{"formula": "Br5 Cs2 Tl3", "sg": "#12", "case": "lead dopant on a thallium site (PbTl) (6-fold site), 1-in-9 replacement", "xc": "BLYP", "remark": "doubtful: it includes the strain energy of another functional's geometry", "substitution energy E_sub [eV]": 1.90}
{"formula": "Al1 Co1 Cu1 Ir1", "case": "(110) surface slab, t ≈ 8 Å, outermost Al atoms replaced with Ru", "xc": "GGA-PBEsol", "average nearest-neighbor distance [Å]": 2.456, "thickness d from the bottommost to the topmost atom [Å]": 7.069, "shortest interatomic distance between a substituted site and the remainder of the film [Å]": 2.367}
{"formula": "Cu2 Mg1 Se2", "sg": "#166", "xc": "MACE-MPA-0 (machine-learned potential)", "remark": "without LO-TO splitting", "highest phonon wavenumber at q = 0 (without LO–TO splitting) [cm^-1]": 266}
{"formula": "Hg1 O2 Sr1", "case": "(11-20) surface slab, t ≈ 12 Å, outermost Hg atoms replaced with Cd", "xc": "WC", "computed Eg [eV]": 2.12}
{"formula": "Cd1 Hg1 S2", "sg": "#122", "case": "(110) surface plane, 6.2 Å thin film", "xc": "r2SCAN+SOC", "E_vac − E_CBM [eV]": 4.29}
{"formula": "Al2 Rh1 Ru1", "sg": "#123", "xc": "GGA-PBEsol", "remark": "doubtful: it relaxed to a cell whose proportions differ from the given one's by over 8%", "elastic stiffness coefficient c33 [GPa]": 375.1, "elastic stiffness coefficient c44 [GPa]": 122.7, "Voigt-Reuss-Hill Poisson ratio ν_VRH": 0.265, "polycrystalline longitudinal sound velocity [km/s]": 6.801, "polycrystalline shear wave velocity [km/s]": 3.849, "Debye temperature from elastic wave velocities [K]": 540.1}
{"formula": "B1 Ga4 In1 P6", "sg": "#1", "case": "cadmium dopant on a gallium site (CdGa) (site 1 of 4), 1-in-8 replacement", "xc": "HSE06", "remark": "doubtful: it includes the strain energy of another functional's geometry", "substitution energy E_sub [eV]": 1.61}
{"formula": "Ag1 Bi1 Zn1", "sg": "#12", "case": "copper dopant on a zinc site (CuZn), 1-in-8 replacement", "xc": "r2SCAN+SOC", "DOS within ~0.4 eV of EF [states/eV per atom]": 0.269}
{"formula": "Ac1 Br1 F1 I1", "sg": "#160", "case": "freestanding sheet, 1-layer slab", "xc": "r2SCAN+D3(BJ)+SOC", "formation energy [eV per atom]": -3.07}
{"formula": "Nb2 S9", "sg": "#2", "case": "tellurium dopant on a sulfur site (TeS) (site 5 of 9), Te doping level: 5.56%", "xc": "LDA", "computed maximum bandgap in the neighbourhood of the Fermi energy [eV]": 0.811, "computed electronic gap between occupied and empty levels [eV]": 0.811}
{"formula": "Ge1 Rh2 Zn1", "sg": "#225", "case": "(110) surface plane, 4.2 Å thin film", "xc": "GGA-PBEsol", "DOS within ~0.2 eV of EF [states/eV per atom]": 0.545}
{"formula": "A-lanthanum sesquioxide", "case": "silicon dopant on an oxygen site (SiO) (6-fold site), Si doping level: 11.1%", "xc": "EV93", "total spin magnetic moment of the cell [Bohr magnetons]": 2, "largest local magnetic moment (spin contribution) [Bohr magnetons]": 0.461}
{"formula": "NbMo4CuAl2", "sg": "Pm", "xc": "r²SCAN", "DOS within ~0.4 eV of EF [states/eV per atom]": 0.565}
{"formula": "As4 Ge1 Mg1 Si1 Zn1", "sg": "#82", "xc": "GGA-PBEsol", "B0 [GPa]": 65}
{"formula": "Sc2Zn2Si", "sg": "C2/m", "xc": "LDA", "computed Eg [eV]": 0.00}
{"formula": "S2 Te3 Y6 Zn1", "sg": "#12", "case": "selenium dopant on a sulfur site (SeS), 1-in-6 replacement", "xc": "BEEF-vdW", "remark": "doubtful: it includes the strain energy of another functional's geometry", "substitution energy E_sub [eV]": 0.51}